formula; space group; method; E_f [eV per atom]
C4H2KN5O6; P2_1/c; r2SCAN+rVV10; -0.27
C8H24FeN2Se10Sn4; I-4; r2SCAN+rVV10; -0.24
Zr2TiInN; P4/mmm; r²SCAN; -1.02
NiPb2CsCl8; P-1; r2SCAN+U+rVV10; -1.29
Pu2LiS3; Immm; r²SCAN; -2.00
ZrSc2YAs4; P2/m; r²SCAN; -1.57
Ni10TiB3; Fm-3m; r²SCAN; -0.33
Cs2Sr2BiP; P4mm; r2SCAN+rVV10; -0.90
MoZr6Te2; P-62m; r²SCAN; -0.49
MnZnTeSe; R3m; r2SCAN+rVV10; -0.70
YbB2C; P4_2/mbc; r²SCAN; -0.53
In2YTlI6; R3; r2SCAN+rVV10; -0.94
Co4Nb2P3; P-62m; r²SCAN; -0.74
IrRh2Ca8; Cm; r²SCAN; -0.26
CH6N6O; P2_1/c; r2SCAN+rVV10; -0.19
(H3O)2SnCl6·8H2O; P21/c; r2SCAN+rVV10; -1.09
Ga2PdMgSr; Imm2; r²SCAN; -0.57
KPb(CO3)2; C2/c; r²SCAN; -1.50
Ca6Ag2Zn; Fmmm; r²SCAN; -0.18
Th2Tl3KTe6; C2/m; r2SCAN+rVV10; -1.01
Ga4Nb2Ti; I4/mmm; r²SCAN; -0.36
CsLiVCl6; P312; r2SCAN+U+rVV10; -1.66
Al2CoTi3C; Fd-3m; r²SCAN; -0.67
Au2Cu8Ni; C2/m; r²SCAN; 0.01
RhNiScSi3; I4/mmm; r²SCAN; -0.79
Sn3Rb2Br8; C2/m; r2SCAN+rVV10; -1.16
CdMgPbBr6; P-31c; r2SCAN+rVV10; -1.23
K4CeAc3O8; R-3m; r2SCAN+U; -2.87
BaSrCr2O8; R-3; r²SCAN; -2.52
C8H7ClO; P212121; r2SCAN+rVV10; -0.16
Al8YLa7O24; Pm-3m; r²SCAN; -3.60
Bi2InBa; C2/c; r2SCAN+rVV10; -0.60